First-principles data

Task: estimate the r2SCAN with spin–orbit coupling result for conduction electrons in CdSnSbAs (I212121, No. 24) (remark: The undoped crystal's own electrons and holes change the coefficient by 10 μV/K or more up to 10¹⁸ per cm³ at 300 K, up to 10¹⁹ at 600 K and up to 10¹⁹ at 900 K, and the second set's often at heavier doping and lower temperature too. Those values hang on the gap, and on giving electrons and holes the same relaxation time. r2SCAN usually makes a gap too narrow. HSE06 gives these bands a gap of 0.01 eV).
Answer: highest power factor over relaxation time (300 K) 3.7 ×10¹⁰ W/(m K² s), highest power factor over relaxation time (600 K) 15 ×10¹⁰ W/(m K² s) and highest power factor over relaxation time (900 K) 34 ×10¹⁰ W/(m K² s)

Q: What does r2SCAN with spin–orbit coupling give for conduction electrons in Y6SeO12 (R-3, No. 148)?
A: The highest power factor over relaxation time (300 K) is 4.1 ×10¹⁰ W/(m K² s), the highest power factor over relaxation time (600 K) is 11 ×10¹⁰ W/(m K² s) and the highest power factor over relaxation time (900 K) is 17 ×10¹⁰ W/(m K² s).